Computed values

TaS2, sheet, two layers, parallel, S over S by r²SCAN -> DOS near EF (about ±0.2 eV) 0.729 states/eV per atom